{"compound": "Hf2MnRh", "space_group": "Fm-3m", "system": "(110) surface, 9.0 Å film", "method": "CHGNet 0.3.0 (machine-learned potential)", "surface energy σ [J/m^2]": 1.15}
{"compound": "(010)-oriented InGa₃AlP₅ surface", "space_group": "Cm, no. 8", "system": "7.8 Å film", "method": "HSE06", "electron affinity χ [eV]": 3.90}
{"compound": "(100)-oriented BaIrSnGe surface", "space_group": "P4/nmm, no. 129", "system": "6.3 Å film", "method": "r²SCAN+D3(BJ)", "surface energy σ [J/m^2]": 1.00}
{"compound": "Ni₅PbAs", "space_group": "P4/mmm, no. 123", "method": "PBEsol", "density of states within about 0.4 eV of the Fermi energy [states/eV per atom]": 0.559}